ZnGa₃ON₃ [P1]
functional: HSE06
formation energy: -0.77 eV/atom

SrInAlTe4 [P4/nbm]
functional: r2SCAN
formation energy: -0.97 eV/atom

Ca₃MoO₆ [R3̄]
functional: r2SCAN
formation energy: -2.94 eV/atom

KLaS2 [R-3m]
functional: r2SCAN+rVV10
formation energy: -2.21 eV/atom